Computed values

Formula	Symmetry	System	Functional	Remark	Surface energy per unit area [J/m^2]	expt.
rhodium germanide	Pnma, no. 62	(001)-oriented surface, 9.7 Å film	GGA-PBE	doubtful: it includes the strain energy of another functional's geometry	1.60	-
GaInN2	Pmn2_1, no. 31	(100)-oriented surface, 5.1 Å film	GGA-PBE	-	1.35	-
BiYNa	I4/mmm, no. 139	(001)-oriented surface, 8.3 Å film	GGA-PBE	doubtful: it includes the strain energy of another functional's geometry	0.17	-
white tin (tin)	-	(110)-oriented surface, 12.6 Å film	GGA-PBE	-	0.51	Sn (I41/amd): mean surface energy 0.685 J/m² (in Sn vapour, wire stretching)